a-InGaZnO4 (cooling rate 270 K/ps), In atom (bonded to 6 O; to 5 O without the defect; 3.29 Å from the defect) at interstitial H (charge -1; as H on metal; nearest metals In at 1.8 Å, Zn at 2.0 Å, Zn at 2.5 Å, Ga at 3.2 Å and Zn at 3.2 Å); LAK on r2SCAN geometries (remark: such values missed their lab check, which had only other elements; a learned potential made the glass; usually not the lowest form at this charge; includes a lasting rearrangement of the glass; the sign means little, as η is near 1); ¹¹⁵In C_Q 198 MHz